HSE06 gives NiP2SnSe6 (space group C2) a maximum local spin moment of 1.455 μB.
HSE06 gives SrPbNd4O8 (space group Amm2) a maximum local spin moment of 2.893 μB.
r²SCAN+rVV10 predicts that Bi2FeAlO6 (space group Pmm2) (biaxial ε∥ = -1%, (001) plane) (remark: not the ground state) has a maximum local spin moment of 4.050 μB.
PBEsol predicts that a sheet of Mn2AsPS6 (+3% biaxial strain in its plane) has a maximum local spin moment of 1.961 μB.
r2SCAN predicts that Na2FeGe2O6 (space group Fdd2) has a maximum local spin moment of 3.580 μB.
PBEsol gives Th2FeS5 (space group C2/c) (AFM, alternating (001) planes) a maximum local spin moment of 3.032 μB and a total energy with respect to the ferromagnetically initialised solution of -99.45 meV per Fe atom.
PBE+U gives K2BaCo2F8 (space group R-3m) a maximum local spin moment of 2.740 μB.
PBE gives Mo11Fe2Ni13 (space group R-3m) a maximum local spin moment of 2.450 μB.
WC+U predicts that VCuCl2F (space group C2/m) (at a pressure of 6 GPa) has a maximum local spin moment of 2.284 μB.
PBEsol gives Gd2S2Te (space group I4/mmm) (at a pressure of 2 GPa) a maximum local spin moment of 6.764 μB.
AM05 predicts that MoVN2 (space group P4/mmm) (remark: doubtful) has a maximum local spin moment of 0.001 μB.
r2SCAN gives CsFeV2O7 (space group P2/c) a maximum local spin moment of 4.090 μB.